Relaxed structures from a DFT study of the Pd3Si-terminated Fe2P-type Pd2Si(0001) / 7.4 F atoms per nm² / Pd3Si2-terminated Fe2P-type Pd2Si(0001) junction

They can include metastable forms and reference structures, such as a clean host or a free molecule. Learned potentials proposed many of the starting structures, and made any amorphous part.

The stack (F8Pd132Si66), relaxed in r2SCAN under constraints:
206
Lattice="11.2092 0 0 -5.6046 9.7074 0 0 0 39" pbc="T T F"
Si 7.473 0 6.5
Pd 1.868 0.689 6.5
Pd 5.267 1.274 6.5
Pd 9.679 1.274 6.5
Si 1.868 3.236 6.5
Pd 7.473 3.925 6.5
Pd -0.338 4.509 6.5
Pd 4.074 4.509 6.5
Si -3.736 6.472 6.5
Pd 1.868 7.16 6.5
Pd -1.531 7.745 6.5
Pd 5.267 7.745 6.5
Si 0 0 8.251
Si 3.736 0 8.251
Pd 7.473 1.713 8.251
Pd 0.385 2.379 8.251
Pd 3.352 2.379 8.251
Si -1.868 3.236 8.251
Si 5.605 3.236 8.251
Pd 1.868 4.949 8.251
Pd -2.253 5.615 8.251
Pd 5.989 5.615 8.251
Si 0 6.472 8.251
Si 3.736 6.472 8.251
Pd -3.736 8.185 8.251
Pd 0.385 8.851 8.251
Pd 3.352 8.851 8.251
Si 7.473 0 10.001
Pd 1.868 0.689 10.001
Pd 5.267 1.274 10.001
Pd 9.679 1.274 10.001
Si 1.868 3.236 10.001
Pd 7.473 3.925 10.001
Pd -0.338 4.509 10.001
Pd 4.074 4.509 10.001
Si -3.736 6.472 10.001
Pd 1.868 7.16 10.001
Pd -1.531 7.745 10.001
Pd 5.267 7.745 10.001
Si 3.725 0.013 11.592
Si -1.855 3.236 11.628
Pd 7.53 1.709 11.748
Si 5.589 3.252 11.668
Si 0.034 6.472 11.658
Si 5.585 9.691 11.667
Pd 0.373 2.414 11.779
Pd 3.318 2.354 11.795
Pd 1.932 4.926 11.782
Pd -2.272 5.579 11.759
Pd 5.966 5.66 11.779
Si 3.734 6.468 11.784
Pd -3.707 8.182 11.76
Pd 3.313 8.805 11.752
Pd 0.356 8.909 11.761
Pd 1.671 0.664 13.506
Pd 9.741 1.049 13.52
Pd 5.426 1.49 13.523
Pd 7.293 3.901 13.508
Pd -0.231 4.656 13.51
Si -3.722 6.505 13.531
Pd 1.691 7.192 13.494
Pd -1.437 7.591 13.491
Si 1.905 3.249 13.647
Pd 4.169 4.362 13.609
Pd 5.305 7.865 13.567
Si 1.857 9.701 13.567
Si 3.741 0.02 14.482
Si -1.857 3.231 14.595
Pd 0.317 2.367 15.211
Pd 1.941 5.079 15.246
Pd 6.074 5.723 15.246
Si -0.007 6.507 15.241
Pd 3.35 2.153 15.341
Si 5.65 3.244 15.328
Pd -2.284 5.544 15.261
Pd -3.576 8.226 15.334
Pd 3.214 8.711 15.341
Pd 0.242 8.999 15.334
Si 5.535 9.658 15.313
Pd 7.617 1.68 15.359
Si 3.831 6.455 15.408
Pd -1.795 3.292 16.827
Pd 4.246 4.493 16.823
Pd 1.424 0.643 17.092
Pd -1.401 7.409 17.07
Pd 5.347 7.763 17.066
Pd 5.516 1.567 17.164
F 0.666 4.116 17.226
Si 7.396 6.456 17.184
Pd 1.488 7.28 17.177
Si 3.695 0.009 17.269
Pd 9.802 0.7 17.296
Pd 6.933 4.037 17.322
Si 1.913 9.675 17.271
F 2.655 2.975 17.965
F 2.441 5.274 18.303
Si 1.5 3.928 18.658
Pd -3.494 8.361 18.903
Pd -2.536 5.748 18.999
Si -0.209 6.765 19.012
Pd 0.272 9.084 19.013
Si 5.587 9.515 18.972
Pd 7.625 1.637 19.08
F 0.595 2.629 19.056
Si 5.573 3.151 19.079
F -1.557 3.562 19.081
Pd 5.698 5.797 19.137
Pd 3.335 8.404 19.115
Pd 3.698 1.244 19.272
F 0.311 5.121 19.304
F 2.109 3.893 20.196
Si 9.255 3.02 20.598
Pd 9.766 0.765 20.849
Pd 7.166 4.06 20.799
Si 3.772 6.488 20.833
Pd 1.443 0.776 20.871
Pd 4.269 4.097 20.945
Si -3.719 6.497 20.93
Pd 1.451 7.286 20.86
Pd -1.432 7.447 20.93
Pd 5.61 7.999 20.866
Si 1.896 9.643 20.936
Pd 5.684 1.546 21.058
F -0.724 3.918 21.227
Si 3.715 0.068 21.299
Pd 7.99 2.103 22.647
Pd 3.456 1.988 22.741
Si 5.704 3.308 22.674
Pd 2.375 5.423 22.746
Pd -2.343 5.461 22.741
Pd 5.743 5.81 22.671
Si 0.048 6.505 22.656
Pd -3.43 8.351 22.686
Pd 3.423 8.353 22.666
Pd 0.098 9.027 22.728
Si -5.587 9.686 22.665
Pd 0.095 2.423 22.838
Si 1.921 3.273 24.257
Pd 5.706 1.565 24.428
Si -1.807 3.234 24.394
Pd 4.194 4.119 24.418
Pd 0.029 4.789 24.369
Si 7.514 0.013 24.476
Si 3.814 0.06 24.486
Pd 1.565 0.821 24.453
Pd 9.732 0.818 24.453
Pd 7.147 4.1 24.473
Si -3.702 6.499 24.52
Si 3.767 6.485 24.487
Pd -1.424 7.399 24.473
Pd 1.503 7.37 24.514
Pd 5.62 8.014 24.455
Si 0.049 0.033 26.19
Pd 3.431 2.016 26.181
Pd 7.875 1.994 26.219
Pd 0.04 2.578 26.16
Si 5.643 3.252 26.191
Pd -2.143 5.206 26.191
Pd 2.223 5.156 26.173
Pd 5.634 5.801 26.202
Si 0.036 6.466 26.19
Pd -3.37 8.428 26.216
Pd 3.448 8.439 26.231
Pd 0.029 9.06 26.223
Si 3.779 0.021 27.944
Si 7.516 0.021 27.944
Pd 1.526 0.878 27.944
Pd 9.769 0.878 27.944
Pd 5.648 1.544 27.944
Si -1.825 3.257 27.944
Si 1.911 3.257 27.944
Pd 4.164 4.113 27.944
Pd 7.131 4.113 27.944
Pd 0.043 4.78 27.944
Si -3.693 6.493 27.944
Si 3.779 6.493 27.944
Pd -1.441 7.349 27.944
Pd 1.526 7.349 27.944
Pd 5.648 8.015 27.944
Si 0.043 0.021 29.695
Pd 3.442 1.983 29.695
Pd 7.853 1.983 29.695
Pd 0.043 2.568 29.695
Si 5.648 3.257 29.695
Pd -2.163 5.219 29.695
Pd 2.249 5.219 29.695
Pd 5.648 5.804 29.695
Si 0.043 6.493 29.695
Pd -3.356 8.455 29.695
Pd 3.442 8.455 29.695
Pd 0.043 9.04 29.695
Si 3.779 0.021 31.445
Si 7.516 0.021 31.445
Pd 1.526 0.878 31.445
Pd 9.769 0.878 31.445
Pd 5.648 1.544 31.445
Si -1.825 3.257 31.445
Si 1.911 3.257 31.445
Pd 4.164 4.113 31.445
Pd 7.131 4.113 31.445
Pd 0.043 4.78 31.445
Si -3.693 6.493 31.445
Si 3.779 6.493 31.445
Pd -1.441 7.349 31.445
Pd 1.526 7.349 31.445
Pd 5.648 8.015 31.445

One of the parted halves (F4Pd68Si33), relaxed in r2SCAN with the first 39 atoms held:
105
Lattice="11.2092 0 0 -5.6046 9.7074 0 0 0 39" pbc="T T F"
Si 7.473 0 6.5
Pd 1.868 0.689 6.5
Pd 5.267 1.274 6.5
Pd 9.679 1.274 6.5
Si 1.868 3.236 6.5
Pd 7.473 3.925 6.5
Pd -0.338 4.509 6.5
Pd 4.074 4.509 6.5
Si -3.736 6.472 6.5
Pd 1.868 7.16 6.5
Pd -1.531 7.745 6.5
Pd 5.267 7.745 6.5
Si 0 0 8.251
Si 3.736 0 8.251
Pd 7.473 1.713 8.251
Pd 0.385 2.379 8.251
Pd 3.352 2.379 8.251
Si -1.868 3.236 8.251
Si 5.605 3.236 8.251
Pd 1.868 4.949 8.251
Pd -2.253 5.615 8.251
Pd 5.989 5.615 8.251
Si 0 6.472 8.251
Si 3.736 6.472 8.251
Pd -3.736 8.185 8.251
Pd 0.385 8.851 8.251
Pd 3.352 8.851 8.251
Si 7.473 0 10.001
Pd 1.868 0.689 10.001
Pd 5.267 1.274 10.001
Pd 9.679 1.274 10.001
Si 1.868 3.236 10.001
Pd 7.473 3.925 10.001
Pd -0.338 4.509 10.001
Pd 4.074 4.509 10.001
Si -3.736 6.472 10.001
Pd 1.868 7.16 10.001
Pd -1.531 7.745 10.001
Pd 5.267 7.745 10.001
Si 3.735 0.007 11.731
Pd 7.464 1.716 11.724
Si 5.599 3.239 11.742
Pd -2.243 5.62 11.736
Si 0.017 6.462 11.745
Si 11.205 0 11.759
Pd 0.392 2.382 11.757
Pd 3.335 2.384 11.755
Si -1.859 3.243 11.754
Pd 1.896 4.936 11.757
Pd 5.992 5.61 11.771
Si 3.743 6.469 11.769
Pd -3.728 8.189 11.758
Pd 3.339 8.841 11.771
Pd 0.373 8.858 11.757
Si 7.444 0.033 13.484
Pd 1.873 0.695 13.514
Pd 5.267 1.331 13.501
Pd 9.653 1.306 13.479
Pd 7.546 3.908 13.486
Pd 4.098 4.45 13.547
Pd -0.323 4.544 13.491
Si -3.681 6.464 13.503
Pd 1.792 7.129 13.515
Pd -1.507 7.702 13.515
Pd 5.27 7.749 13.479
Si 1.865 3.239 13.563
Pd 3.315 8.846 15.147
Si 3.723 0.002 15.177
Si 11.183 0.033 15.187
Pd 0.356 2.434 15.238
Si 5.57 3.24 15.249
Pd 6.067 5.63 15.187
Si 3.751 6.463 15.234
Pd -3.752 8.187 15.238
Pd 0.394 8.874 15.232
Pd 7.475 1.704 15.26
Pd 3.286 2.348 15.33
Si 9.35 3.206 15.302
Pd 1.849 4.915 15.281
Pd -2.185 5.57 15.287
Si 0.033 6.466 15.279
Pd 4.116 4.594 16.826
Pd 9.752 1.169 16.926
Pd 5.31 1.26 16.924
Pd 7.485 3.947 16.932
Pd 1.923 7.108 16.904
Pd -1.566 7.726 16.894
Pd 5.194 7.689 16.879
Pd 1.553 0.75 17.023
Si -3.67 6.422 17.088
Si 1.906 9.683 17.068
Si 3.637 0.026 18.21
Si 5.599 3.267 18.316
Pd 3.375 2.387 18.403
Si 11.123 0.119 18.625
Pd 7.456 1.756 18.616
Pd 5.973 5.608 18.613
Pd -3.818 8.254 18.584
Pd 0.302 8.818 18.562
Pd 3.378 8.758 18.631
Si 1.944 5.93 18.9
F 1.816 4.314 18.976
F 3.243 6.173 19.838
F 0.737 6.368 19.87
F 0 0.888 20.04

One of the parted halves (F4Pd62Si32), relaxed in r2SCAN with the first 42 atoms held:
98
Lattice="11.2092 0 0 -5.6046 9.7074 0 0 0 39" pbc="T T F"
Si 3.733 0.017 27.663
Si 7.469 0.017 27.663
Pd 1.48 0.873 27.663
Pd 9.722 0.873 27.663
Pd 5.601 1.54 27.663
Si -1.872 3.253 27.663
Si 1.865 3.253 27.663
Pd 4.117 4.109 27.663
Pd 7.084 4.109 27.663
Pd -0.004 4.775 27.663
Si -3.74 6.488 27.663
Si 3.733 6.488 27.663
Pd -1.487 7.345 27.663
Pd 1.48 7.345 27.663
Pd 5.601 8.011 27.663
Si -0.004 0.017 29.414
Pd 3.395 1.979 29.414
Pd 7.807 1.979 29.414
Pd -0.004 2.564 29.414
Si 5.601 3.253 29.414
Pd -2.209 5.215 29.414
Pd 2.202 5.215 29.414
Pd 5.601 5.8 29.414
Si -0.004 6.488 29.414
Pd -3.402 8.451 29.414
Pd 3.395 8.451 29.414
Pd -0.004 9.035 29.414
Si 3.733 0.017 31.164
Si 7.469 0.017 31.164
Pd 1.48 0.873 31.164
Pd 9.722 0.873 31.164
Pd 5.601 1.54 31.164
Si -1.872 3.253 31.164
Si 1.865 3.253 31.164
Pd 4.117 4.109 31.164
Pd 7.084 4.109 31.164
Pd -0.004 4.775 31.164
Si -3.74 6.488 31.164
Si 3.733 6.488 31.164
Pd -1.487 7.345 31.164
Pd 1.48 7.345 31.164
Pd 5.601 8.011 31.164
F -0.111 2.027 18.102
F 3.831 6.439 19.095
F 1.288 3.632 19.419
F -1.195 3.778 19.517
Si -0.015 2.68 19.561
Pd 1.438 0.953 20.736
Pd 5.631 1.455 20.731
Pd 3.987 3.949 20.734
Pd 7.102 4.148 20.745
Si 3.683 6.378 20.72
Pd 5.737 7.948 20.689
Pd 9.787 0.923 20.761
Pd -1.587 7.438 20.784
Pd 1.494 7.456 20.784
Si 3.681 0.104 20.955
Si -3.712 6.434 21.135
Si 7.563 0.085 21.168
Si 0.02 0.007 22.346
Si 5.578 3.25 22.3
Pd 5.427 5.761 22.341
Si -0.004 6.38 22.27
Pd 3.528 8.323 22.338
Pd -2.109 5.142 22.423
Pd 2.174 5.22 22.412
Pd 3.407 1.929 22.517
Pd 7.841 2.089 22.455
Pd -0.011 2.622 22.456
Pd -3.393 8.544 22.482
Pd -0.051 9.044 22.471
Si 1.833 3.257 24.039
Pd 9.718 0.814 24.125
Si -1.841 3.245 24.088
Pd 7.048 4.16 24.136
Pd 1.48 7.372 24.131
Si 7.471 0.036 24.176
Pd 1.444 0.879 24.203
Pd 5.63 1.57 24.185
Pd 4.112 4.091 24.176
Pd 0.022 4.808 24.181
Si -3.707 6.483 24.228
Si 3.711 6.461 24.216
Pd -1.47 7.339 24.154
Pd 5.621 7.972 24.17
Si 3.731 0.044 24.251
Si 11.189 0.015 25.909
Pd 3.384 1.987 25.927
Pd 7.853 2.026 25.897
Pd -0.06 2.575 25.916
Si 5.613 3.263 25.91
Pd -2.199 5.192 25.91
Pd 2.21 5.228 25.921
Pd 5.58 5.794 25.942
Si 0.009 6.498 25.903
Pd -3.402 8.442 25.925
Pd 3.402 8.43 25.921
Pd 0.003 9.037 25.923

One of the parted halves (F8Pd68Si34), relaxed in r2SCAN with the first 39 atoms held:
110
Lattice="11.2092 0 0 -5.6046 9.7074 0 0 0 39" pbc="T T F"
Si 7.473 0 6.5
Pd 1.868 0.689 6.5
Pd 5.267 1.274 6.5
Pd 9.679 1.274 6.5
Si 1.868 3.236 6.5
Pd 7.473 3.925 6.5
Pd -0.338 4.509 6.5
Pd 4.074 4.509 6.5
Si -3.736 6.472 6.5
Pd 1.868 7.16 6.5
Pd -1.531 7.745 6.5
Pd 5.267 7.745 6.5
Si 0 0 8.251
Si 3.736 0 8.251
Pd 7.473 1.713 8.251
Pd 0.385 2.379 8.251
Pd 3.352 2.379 8.251
Si -1.868 3.236 8.251
Si 5.605 3.236 8.251
Pd 1.868 4.949 8.251
Pd -2.253 5.615 8.251
Pd 5.989 5.615 8.251
Si 0 6.472 8.251
Si 3.736 6.472 8.251
Pd -3.736 8.185 8.251
Pd 0.385 8.851 8.251
Pd 3.352 8.851 8.251
Si 7.473 0 10.001
Pd 1.868 0.689 10.001
Pd 5.267 1.274 10.001
Pd 9.679 1.274 10.001
Si 1.868 3.236 10.001
Pd 7.473 3.925 10.001
Pd -0.338 4.509 10.001
Pd 4.074 4.509 10.001
Si -3.736 6.472 10.001
Pd 1.868 7.16 10.001
Pd -1.531 7.745 10.001
Pd 5.267 7.745 10.001
Si 0.004 0.004 11.747
Pd 7.447 1.727 11.719
Si -1.862 3.244 11.724
Si 5.59 3.239 11.731
Pd -2.241 5.627 11.718
Si -1.867 9.701 11.723
Pd 0.388 2.377 11.755
Pd 3.331 2.368 11.752
Pd 1.898 4.929 11.765
Pd 6.003 5.599 11.796
Si 0.025 6.46 11.751
Si 3.75 6.475 11.759
Pd -3.732 8.182 11.762
Pd 0.382 8.862 11.763
Pd 3.354 8.868 11.769
Si 7.443 0.076 13.489
Pd 1.865 0.69 13.519
Pd 5.26 1.319 13.525
Pd 9.601 1.398 13.509
Pd 7.67 3.894 13.523
Pd 4.12 4.397 13.547
Pd -0.359 4.53 13.49
Si -3.642 6.448 13.511
Pd 1.848 7.142 13.484
Pd -1.498 7.698 13.5
Pd 5.276 7.76 13.489
Si 1.858 3.217 13.555
Si 3.775 6.476 15.111
Pd 3.303 8.889 15.137
Si -1.858 9.687 15.129
Si 11.178 0.033 15.181
Pd 0.362 2.44 15.245
Pd 1.844 4.913 15.224
Pd 6.101 5.6 15.153
Pd -3.731 8.179 15.222
Pd 0.415 8.815 15.22
Pd 7.402 1.707 15.342
Pd 3.277 2.325 15.349
Si 5.536 3.232 15.293
Si 0.064 6.462 15.262
Si 9.337 3.235 15.366
Pd -2.145 5.641 15.37
Pd 4.072 4.695 16.787
Pd 5.162 7.685 16.77
Pd 9.764 1.179 16.894
Pd 7.507 3.976 16.947
Pd 2.112 7.064 16.882
Pd 5.162 1.014 17.012
Pd -1.621 7.937 17.015
Si 1.898 9.619 17.05
Pd 1.476 0.707 17.051
Si -3.697 6.466 17.103
Si 5.543 3.205 18.143
Pd 3.275 2.456 18.258
Si 3.501 0.07 18.514
Pd 7.408 1.708 18.551
Pd 5.916 5.592 18.575
Pd 0.57 8.632 18.62
Si -0.095 0.298 18.75
Pd -4.002 8.251 18.651
Pd 3.495 8.807 18.691
Si 2.052 5.78 18.812
F 1.72 4.189 18.856
F 0.844 6.313 19.74
F 3.32 5.872 19.803
F 0.089 1.279 20.003
F -1.625 9.669 20.061
Si 2.921 9.62 20.798
F 8.384 1.501 20.984
F 1.53 9.05 21.333
F 3.982 9.176 21.886

One of the parted halves (F3Pd68Si33), relaxed in r2SCAN with the first 39 atoms held:
104
Lattice="11.2092 0 0 -5.6046 9.7074 0 0 0 39" pbc="T T F"
Si 7.473 0 6.5
Pd 1.868 0.689 6.5
Pd 5.267 1.274 6.5
Pd 9.679 1.274 6.5
Si 1.868 3.236 6.5
Pd 7.473 3.925 6.5
Pd -0.338 4.509 6.5
Pd 4.074 4.509 6.5
Si -3.736 6.472 6.5
Pd 1.868 7.16 6.5
Pd -1.531 7.745 6.5
Pd 5.267 7.745 6.5
Si 0 0 8.251
Si 3.736 0 8.251
Pd 7.473 1.713 8.251
Pd 0.385 2.379 8.251
Pd 3.352 2.379 8.251
Si -1.868 3.236 8.251
Si 5.605 3.236 8.251
Pd 1.868 4.949 8.251
Pd -2.253 5.615 8.251
Pd 5.989 5.615 8.251
Si 0 6.472 8.251
Si 3.736 6.472 8.251
Pd -3.736 8.185 8.251
Pd 0.385 8.851 8.251
Pd 3.352 8.851 8.251
Si 7.473 0 10.001
Pd 1.868 0.689 10.001
Pd 5.267 1.274 10.001
Pd 9.679 1.274 10.001
Si 1.868 3.236 10.001
Pd 7.473 3.925 10.001
Pd -0.338 4.509 10.001
Pd 4.074 4.509 10.001
Si -3.736 6.472 10.001
Pd 1.868 7.16 10.001
Pd -1.531 7.745 10.001
Pd 5.267 7.745 10.001
Si 3.739 0.004 11.728
Pd 7.461 1.71 11.735
Si -1.862 3.244 11.739
Si 5.597 3.236 11.746
Pd -2.237 5.633 11.742
Si 0.016 6.462 11.746
Pd -3.731 8.192 11.746
Si -0.003 0.005 11.754
Pd 0.389 2.389 11.763
Pd 3.33 2.385 11.756
Pd 1.886 4.942 11.755
Pd 5.994 5.614 11.777
Si 3.745 6.467 11.754
Pd 0.382 8.838 11.759
Pd 3.342 8.834 11.758
Pd 1.869 0.683 13.516
Pd 5.24 1.272 13.475
Pd 9.661 1.281 13.467
Pd 7.57 3.921 13.466
Pd 4.074 4.478 13.525
Pd -0.314 4.567 13.511
Si -3.683 6.496 13.504
Pd 1.837 7.131 13.549
Pd -1.534 7.742 13.532
Pd 5.273 7.775 13.483
Si 1.858 9.703 13.486
Si 1.855 3.248 13.561
Pd 6.068 5.614 15.148
Si 3.707 0.001 15.207
Si -0.024 0.056 15.234
Pd 7.45 1.709 15.2
Pd 0.347 2.426 15.231
Si 5.573 3.239 15.175
Si 9.334 3.223 15.237
Si 3.733 6.442 15.213
Pd 0.393 8.871 15.239
Pd 3.348 8.862 15.209
Pd 3.304 2.364 15.282
Pd 1.853 4.903 15.319
Pd -2.196 5.583 15.29
Si 0.04 6.461 15.3
Pd -3.782 8.187 15.296
Pd 4.179 4.542 16.826
Pd 5.31 1.295 16.915
Pd 9.632 1.32 16.935
Pd 7.461 3.918 16.918
Pd 1.917 7.123 16.93
Pd 5.165 7.531 16.935
Pd -1.545 7.71 16.913
Pd 1.695 0.815 17.001
Si 7.47 0.019 17.053
Si -3.657 6.38 17.109
Si 3.688 0.024 18.238
Si 5.484 9.59 18.172
Si 5.624 3.261 18.386
Pd 3.425 2.389 18.491
Pd -3.796 8.267 18.547
Pd 0.306 8.843 18.586
Pd 3.322 8.834 18.626
Pd 7.429 1.747 18.675
Pd 6.012 5.574 18.67
Si 2.008 5.965 18.933
F 1.855 4.348 18.996
F 3.34 6.155 19.838
F 0.845 6.41 19.952

One of the parted halves (F5Pd62Si32), relaxed in r2SCAN with the first 42 atoms held:
99
Lattice="11.2092 0 0 -5.6046 9.7074 0 0 0 39" pbc="T T F"
Si 3.733 0.017 27.663
Si 7.469 0.017 27.663
Pd 1.48 0.873 27.663
Pd 9.722 0.873 27.663
Pd 5.601 1.54 27.663
Si -1.872 3.253 27.663
Si 1.865 3.253 27.663
Pd 4.117 4.109 27.663
Pd 7.084 4.109 27.663
Pd -0.004 4.775 27.663
Si -3.74 6.488 27.663
Si 3.733 6.488 27.663
Pd -1.487 7.345 27.663
Pd 1.48 7.345 27.663
Pd 5.601 8.011 27.663
Si -0.004 0.017 29.414
Pd 3.395 1.979 29.414
Pd 7.807 1.979 29.414
Pd -0.004 2.564 29.414
Si 5.601 3.253 29.414
Pd -2.209 5.215 29.414
Pd 2.202 5.215 29.414
Pd 5.601 5.8 29.414
Si -0.004 6.488 29.414
Pd -3.402 8.451 29.414
Pd 3.395 8.451 29.414
Pd -0.004 9.035 29.414
Si 3.733 0.017 31.164
Si 7.469 0.017 31.164
Pd 1.48 0.873 31.164
Pd 9.722 0.873 31.164
Pd 5.601 1.54 31.164
Si -1.872 3.253 31.164
Si 1.865 3.253 31.164
Pd 4.117 4.109 31.164
Pd 7.084 4.109 31.164
Pd -0.004 4.775 31.164
Si -3.74 6.488 31.164
Si 3.733 6.488 31.164
Pd -1.487 7.345 31.164
Pd 1.48 7.345 31.164
Pd 5.601 8.011 31.164
F -0.224 2.062 18.101
F 3.566 0.041 19.07
F 3.833 6.438 19.093
F -1.497 3.71 19.484
F 0.991 3.766 19.479
Si -0.227 2.71 19.563
Si 3.673 0.131 20.695
Pd 1.343 1.054 20.722
Pd 5.689 1.51 20.736
Si 3.692 6.386 20.717
Pd 5.736 7.951 20.706
Pd 9.729 0.917 20.789
Pd 3.995 3.962 20.759
Pd 7.137 4.16 20.776
Pd -1.535 7.333 20.77
Pd 1.487 7.449 20.802
Si 7.526 0.064 21.23
Si -3.699 6.466 21.173
Si 0.035 0.018 22.333
Si 5.591 3.251 22.312
Si -0.007 6.38 22.299
Pd 2.181 5.236 22.419
Pd 5.445 5.759 22.353
Pd 3.536 8.308 22.351
Pd -3.302 8.652 22.366
Pd -0.141 9.07 22.409
Pd 3.416 1.86 22.453
Pd 7.858 2.094 22.507
Pd -0.087 2.644 22.484
Pd -2.123 5.135 22.49
Si 1.843 3.241 23.964
Pd 9.723 0.793 24.145
Pd 1.462 7.4 24.108
Pd 5.673 7.982 24.133
Si 7.463 0.044 24.164
Pd 1.442 0.886 24.198
Pd 5.617 1.565 24.191
Si -1.841 3.241 24.156
Pd 4.1 4.068 24.151
Pd 7.037 4.155 24.17
Pd 0.044 4.806 24.205
Si -3.7 6.475 24.234
Si 3.72 6.467 24.193
Pd -1.481 7.349 24.162
Si 3.722 0.045 24.266
Si 11.195 0.004 25.909
Pd 3.378 1.985 25.93
Pd 7.842 2.009 25.904
Pd -0.062 2.57 25.926
Si 5.594 3.263 25.914
Pd -2.191 5.191 25.912
Pd 2.238 5.259 25.914
Pd 5.55 5.803 25.928
Si 0.02 6.507 25.904
Pd 3.418 8.397 25.908
Pd -3.396 8.453 25.932
Pd -0.001 9.038 25.929

One of the parted halves (F4Pd68Si33), relaxed in r2SCAN with the first 39 atoms held:
105
Lattice="11.2092 0 0 -5.6046 9.7074 0 0 0 39" pbc="T T F"
Si 7.473 0 6.5
Pd 1.868 0.689 6.5
Pd 5.267 1.274 6.5
Pd 9.679 1.274 6.5
Si 1.868 3.236 6.5
Pd 7.473 3.925 6.5
Pd -0.338 4.509 6.5
Pd 4.074 4.509 6.5
Si -3.736 6.472 6.5
Pd 1.868 7.16 6.5
Pd -1.531 7.745 6.5
Pd 5.267 7.745 6.5
Si 0 0 8.251
Si 3.736 0 8.251
Pd 7.473 1.713 8.251
Pd 0.385 2.379 8.251
Pd 3.352 2.379 8.251
Si -1.868 3.236 8.251
Si 5.605 3.236 8.251
Pd 1.868 4.949 8.251
Pd -2.253 5.615 8.251
Pd 5.989 5.615 8.251
Si 0 6.472 8.251
Si 3.736 6.472 8.251
Pd -3.736 8.185 8.251
Pd 0.385 8.851 8.251
Pd 3.352 8.851 8.251
Si 7.473 0 10.001
Pd 1.868 0.689 10.001
Pd 5.267 1.274 10.001
Pd 9.679 1.274 10.001
Si 1.868 3.236 10.001
Pd 7.473 3.925 10.001
Pd -0.338 4.509 10.001
Pd 4.074 4.509 10.001
Si -3.736 6.472 10.001
Pd 1.868 7.16 10.001
Pd -1.531 7.745 10.001
Pd 5.267 7.745 10.001
Si 3.736 0.007 11.731
Pd 7.464 1.716 11.724
Si 5.599 3.24 11.742
Pd -2.244 5.62 11.736
Si 0.017 6.461 11.746
Si 11.205 0 11.759
Pd 0.392 2.382 11.757
Pd 3.335 2.384 11.756
Si -1.859 3.243 11.753
Pd 1.896 4.936 11.757
Pd 5.992 5.611 11.771
Si 3.742 6.47 11.769
Pd -3.727 8.189 11.758
Pd 3.34 8.842 11.772
Pd 0.373 8.858 11.757
Si 7.444 0.033 13.484
Pd 1.872 0.696 13.514
Pd 5.267 1.33 13.501
Pd 9.652 1.308 13.479
Pd 7.544 3.908 13.487
Pd 4.098 4.45 13.547
Pd -0.323 4.543 13.492
Si -3.681 6.463 13.503
Pd 1.792 7.129 13.515
Pd -1.505 7.7 13.516
Pd 5.27 7.75 13.478
Si 1.865 3.239 13.563
Pd 3.316 8.847 15.147
Si 3.724 0.002 15.177
Si 11.184 0.034 15.186
Pd 0.356 2.435 15.239
Si 5.57 3.241 15.249
Pd 6.066 5.631 15.187
Si 3.751 6.464 15.234
Pd -3.75 8.187 15.236
Pd 0.395 8.873 15.233
Pd 7.476 1.704 15.261
Pd 3.286 2.347 15.329
Si 9.35 3.207 15.303
Pd 1.848 4.915 15.28
Pd -2.185 5.57 15.289
Si 0.034 6.466 15.28
Pd 4.115 4.594 16.825
Pd 9.753 1.17 16.925
Pd 5.311 1.26 16.925
Pd 7.483 3.948 16.932
Pd 1.926 7.108 16.905
Pd -1.568 7.727 16.894
Pd 5.197 7.693 16.878
Pd 1.554 0.749 17.023
Si -3.672 6.424 17.089
Si 1.907 9.683 17.068
Si 3.638 0.028 18.212
Si 5.599 3.267 18.316
Pd 3.375 2.387 18.403
Si 11.124 0.12 18.624
Pd 7.458 1.757 18.616
Pd 5.968 5.61 18.612
Pd -3.818 8.255 18.586
Pd 0.302 8.817 18.561
Pd 3.378 8.76 18.631
Si 1.948 5.932 18.902
F 1.82 4.315 18.976
F 3.254 6.169 19.834
F 0.75 6.371 19.882
F -0.001 0.89 20.039
